Calculations on the (010) surface plane of wurtz-stannite Cu2CdSiSe4 with r²SCAN yield an ionization potential of 5.08 eV.

Calculations on GdZn3N3 (space group P63/mmc, hexagonal) with r²SCAN yield a maximum on-site magnetic moment of 6.87 μB, a saturation magnetic polarisation Js of 0.00 T and a ferromagnetic stabilization energy relative to the lowest competing magnetic order of -1 meV per magnetic atom.

Calculations on defect chalcopyrite HgGa2Te4 (space group I-4) with r2SCANh, of the electrons alone, at long wavelengths yield an optical birefringence of 0.029 and a refractive index (RI) of 3.016.

Calculations on CuAlSnS4 (space group Imma, orthorhombic) (temperature: 300, mass of: Cu, mass: 160.0) with Boltzmann equation in r2SCAN+rVV10, with Cu's mass set to 160 yield a relative coherence contribution to the lattice thermal conductivity at 300 K (BTE, r2SCAN, one element's mass changed) of 5.11 %, a relative weight of four-phonon processes in the scattering of heat-conducting phonons at 300 K after changing the mass of one atomic species (r2SCAN Boltzmann transport) of 8.6 %, a phonon MFP at 50% κL accumulation at 300 K from the r2SCAN BTE with the atomic mass of one element modified of 82.8 nm, a lattice thermal conductivity along the a axis at 300 K from the Boltzmann transport equation in r2SCAN with the atomic mass of one element changed of 4.56 W m⁻¹ K⁻¹, a b-axis lattice thermal conductivity at 300 K (BTE, r2SCAN) with the atomic mass of one element changed of 4.94 W m⁻¹ K⁻¹ and a r²SCAN Boltzmann transport lattice thermal conductivity κ_lat along c at 300 K with an artificial mass for one element of 4.66 W m⁻¹ K⁻¹.